{"formula": "intermetallic CoNi2", "sg": "No. 71", "case": "(110) surface", "xc": "r²SCAN", "remark": "on (110), next to Co and Ni", "dissociative chemisorption energy of NH3 with fragments on neighbouring sites at the r²SCAN level [eV]": -0.87}
{"formula": "Sc2OsRh", "sg": "Fm-3m", "case": "(211) surface", "xc": "r²SCAN", "E_surf [J/m2]": 2.31}